According to CHGNet 0.3.0 (machine-learned potential), the (11-20) surface plane of CuBiS2 (R-3m, No. 166) (4.2-Å-thick slab) has a surface energy σ of 0.18 J/m2.